DFT results

Ba2TaO4 (I4/mmm), (001) surface, 13.3 Å film by HISS -> density of states within about 0.2 eV of the Fermi energy 0.251 states/eV per atom
wolframite-type gallium tantalate (P2/c, No. 13), Zr-for-Ga substitution (Zr_Ga), 1 of 4 replaced by r2SCAN+rVV10 -> energy of substitution -2.71 eV
ZnNbF6 (R-3, No. 148) by PBEsol -> formation energy -2.67 eV/atom
Bi4Si3O12 (I-43d) by MACE-MPA-0 (machine-learned potential) -> formation energy -2.20 eV/atom
GeAs2Te4 (R-3m, No. 166), nanosheet, number of layers: 1 by r2SCAN -> EA 4.24 eV
CsSrBr3 (R-3), neutral Xe interstitial, 30-atom cell by r2SCAN -> calculated widest DOS gap near the Fermi level E_F 4.996 eV, calculated energy gap between occupied and unoccupied states 4.996 eV
Ti2TaZn6(10-10) surface (P6/mmm, No. 191), 18.9 Å slab by r2SCAN -> calculated E_gap 0.00 eV
FeAu4(001) surface (I4/mmm, No. 139), 9.9 Å slab by HISS -> calculated E_gap 0.00 eV